Computed values

β-Si3N4, defect pair of P at the Si position and Ge at the Si position, charge 0, spin 1/2, about C1 symmetry, nucleus: Si with 4 N at 1.74 Å, 4.52 Å from the atom with the most spin by PBEsol on HSE06 geometries (remark: this charge is never the stable one) → ∫(ρ↑ − ρ↓) dV over the atom's Voronoi cell 0.005 electrons
cubic RuAl (No. 221), Cd diffusion by exchange with a vacancy, on Ru's site, paired with a vacancy of Ru by RPBE on r²SCAN geometries (remark: not checked against measurements; an upper bound; activation energies built on it missed their lab check) → migration energy for three-dimensional diffusion 2.23 eV, peak energy of the highest impurity–vacancy exchange step, measured from the most strongly bound impurity–vacancy pair 1.52 eV